Computed values

Q: What does LAK on r2SCAN geometries give for a Zn atom (with a share of the trapped electrons; neighbours O at 1.99, 1.99 and 2.00 Å; nearest metal Ga at 2.38 Å; 2.64 Å from the defect) at an O vacancy holding one H (charge -1; as H on metal; the missing O was bonded to 1 Ga and 3 Zn; nearest metals Ga at 1.7 Å, Zn at 1.8 Å, Zn at 2.3 Å, Zn at 2.6 Å and Zn at 3.1 Å) in a-Ga-Zn-O (cation ratio Ga:Zn = 1:5) (remark: such values missed their lab check; a learned potential made the glass; it may ionize in a larger cell; metals trap two of the electrons, and in HSE06 such forms are almost never as stable as charge +1)?
A: The quadrupole coupling C_Q of ⁶⁷Zn is -10.6 MHz and the field-gradient asymmetry η is 0.54.

Q: What does HSE06 on r2SCAN geometries give for a Zn atom (bonded to 4 O; 3.36 Å from the defect) at interstitial H (charge -1; as a hydroxyl; nearest metals Zn at 2.7 Å, In at 2.7 Å, Zn at 2.8 Å, Zn at 3.1 Å and Zn at 3.1 Å) in a-In-Zn-O (cation ratio In:Zn = 1:2) (remark: such values missed their lab check; a learned potential made the glass; it may ionize in a larger cell; metals trap two of the electrons, and in HSE06 such forms are almost never as stable as charge +1; includes a lasting rearrangement of the glass)?
A: The quadrupole coupling C_Q of ⁶⁷Zn is 17.6 MHz.